Calculations on hexagonal palladium silicide (P-62m, #189) (Pd excess of 0.2 at.%) with PBEsol + transition-state theory with r2SCAN vibrations (remark: the same calculation in r2SCAN missed its lab check on diffusion in compounds; the vibrations may not be converged with the k-points; a lower path may exist; may not be converged with the cell's size; the crystal distorts easily, so it may depend on the cell; may be far off, as the crystal is nearly unstable) yield a log10 of the net-transport (not tracer) diffusivity of Si in cm²/s at 100 °C (in the basal plane) of -37.8, a log10 of the net-transport (not tracer) diffusivity of Si in cm²/s at 300 °C (in the basal plane) of -26.4 and a log10 of the net-transport (not tracer) diffusivity of Si in cm²/s at 400 °C (in the basal plane) of -23.3.
With RPBE + transition-state theory with r2SCAN vibrations, we obtain for CoSi2 (Fm-3m) (0.2 at.% excess Co) (remark: the same calculation in r2SCAN missed its lab check on diffusion in compounds; the vibrations may not be converged with the k-points; a lower path may exist) a log10 of the net-transport (not tracer) diffusivity of Si in cm²/s at 100 °C of -46.5, a log10 of the net-transport (not tracer) diffusivity of Si in cm²/s at 300 °C of -30.5 and a log10 of the net-transport (not tracer) diffusivity of Si in cm²/s at 400 °C of -26.1.
With RPBE + transition-state theory with r2SCAN vibrations, we obtain for cubic cobalt monosilicide (P213, #198) (Si excess of 0.2 at.%) (remark: the same calculation in r2SCAN missed its lab check on diffusion in compounds; the vibrations' electronic state is unsure; a lower path may exist) a log10 of the net-transport (not tracer) diffusivity of Si in cm²/s at 100 °C of -46.3, a log10 of the net-transport (not tracer) diffusivity of Si in cm²/s at 300 °C of -29.3 and a log10 of the net-transport (not tracer) diffusivity of Si in cm²/s at 400 °C of -24.6.